Simulation summary

* GeSi10C (space group #156), biaxially strained by -2% in the (0001) plane: PBEsol softest optical mode frequency at q = 0 (negative if unstable) 63.02 cm^-1
* PbSnSTe (space group #12): r²SCAN softest optical mode frequency at q = 0 (negative if unstable) -51.85 cm^-1
* MgCdZnMoO6 (space group R3): SevenNet-l3i5 (machine-learned potential) softest optical mode frequency at q = 0 (negative if unstable) 58.49 cm^-1
* ZrRhPtPd (space group #47): MACE-MPA-0 (machine-learned potential) softest optical mode frequency at q = 0 (negative if unstable) 127.7 cm^-1